DFT results

* Zr4RhFe (I422, No. 97): N12 ΔH_f -0.4 eV atom⁻¹
* Sc2S2Se (R-3m, No. 166): optB88-vdW (remark: doubtful: it includes the strain energy of another functional's geometry) ΔH_f -2.0 eV atom⁻¹
* strontium peroxide (SrO2) (Pa-3, No. 205): HSE06 ΔH_f -1.9 eV atom⁻¹ [measured: SrO2 (I4/mmm): formation enthalpy -631.4 kJ/mol, or -2.181 eV/atom (298 K)]
* MoCu4 (I4/m, No. 87): PBEsol ΔH_f 0.3 eV atom⁻¹
* PbLaAgS2Se (Cmcm, No. 63): MACE-MPA-0 (machine-learned potential) ΔH_f -1.1 eV atom⁻¹
* V3WTi2C6 (P-3m1, No. 164): MS1 (remark: doubtful: it includes the strain energy of another functional's geometry) ΔH_f -0.5 eV atom⁻¹
* NbMo3 (Immm, No. 71): BEEF-vdW (remark: doubtful: it includes the strain energy of another functional's geometry) ΔH_f -0.1 eV atom⁻¹
* Ti2Nb2RuAl7 (Imm2): r2SCAN ΔH_f -0.5 eV atom⁻¹